single He atom on a pristine freestanding h-BN monolayer
functional: r²SCAN+rVV10
zero-point energy correction at the permeation transition state relative to the free gas: 0.214 eV

the aqueous cleavage of the Si-Si bond of Si(OH)3-SiH3 (a cluster model of silicon) by OH⁻ with N(CH3)4⁺, 3 further explicit waters, etchant at 1 mol/L, its parts already together, associative path
functional: LC-ωPBE-D3(BJ)/SMD//B3LYP-D4
remark: this method missed its lab check
relative Gibbs energy of the post-reaction complex (25 °C, separated reactants as zero): -115.9 kJ mol⁻¹